Calculated properties

Formula  Space group  System  Theory  Remark  Result
VLiRb2S4  No. 70  (010) face, t_film = 6.5 Å  HISS  -  calculated smallest direct gap 3.256 eV
Y3GeC  No. 63  (100) face, t_film = 3.7 Å  r2SCAN+SOC  -  density of states within about 0.4 eV of the Fermi level 0.763 states/eV per atom
Ga2ZnMn5  No. 139  (100) face, t_film = 9.4 Å  r2SCAN  doubtful  work function 4.10 eV
ordered In0.5Al0.5P0.25As0.75  No. 156  (11-20) face, t_film = 8.2 Å  r2SCAN  -  ionization energy 5.50 eV
Mo3W2Nb  No. 65  (010) face, t_film = 14.2 Å  PBEsol  -  density of states within about 0.2 eV of the Fermi level 0.978 states/eV per atom
TaZrCrC3  No. 44  (010) face, t_film = 6.7 Å  PBEsol  -  work function 3.81 eV
LaYCu2O2Te2  P4mm  neutral Cu-on-Y antisite, 32-atom cell  PBEsol  doubtful  net spin moment of the cell 0.221 μB; largest spin moment on one atom 0.157 μB
Ru3Ir2Co  P-3m1  -  PBEsol  -  elastic constant C13 148.8 GPa; elastic constant C33 667.2 GPa; elastic constant C44 188.4 GPa; largest spin moment on one atom 1.279 μB; Poisson's ratio (Hill average) 0.233
Pd3Ag  Cmmm  neutral N interstitial, 32-atom cell, Ag-rich  HSE06  doubtful: it includes the strain energy of another functional's geometry  formation energy 1.19 eV
Ni4PtFeMn4  -  slab cut parallel to the (110) plane, thickness t ≈ 9 Å (ordered-cell indices), Pd substitution at the outermost Mn sites  PBEsol  -  work function 4.64 eV
rutile SnO2  -  iridium substituting for tin, 1-in-8 replacement  r2SCAN  -  net spin moment of the cell 1 μB; largest spin moment on one atom 0.563 μB
Cu2NiCo3  No. 187  -  r2SCAN  -  lattice constant a 2.475 Å; lattice constant c 12.34 Å; density 9.200 g/cm³; mean distance to the nearest neighbour 2.466 Å; shortest distance between two atoms 2.458 Å
ScSi  No. 62  aluminum substituting for silicon, 1-in-16 replacement  GAM  -  density of states within about 0.4 eV of the Fermi level 0.499 states/eV per atom
AlB2-type NbB2  -  lanthanum substituting for niobium, 1-in-8 replacement  r2SCAN  -  lattice constant a 3.127 Å; lattice constant c 3.475 Å; mean distance from the doped site to its 12 nearest neighbours 2.593 Å; change in volume per atom 6.289 %
ordered In0.75Ga0.25As  No. 38  sulfur substituting for arsenic (site 4 of 5), 1-in-16 replacement  r2SCAN+rVV10  doubtful: it includes the strain energy of another functional's geometry  substitution energy -0.04 eV
AgScLa2  No. 99  (110) face, t_film = 15.1 Å  r2SCAN+SOC  -  density of states within about 0.2 eV of the Fermi level 1.217 states/eV per atom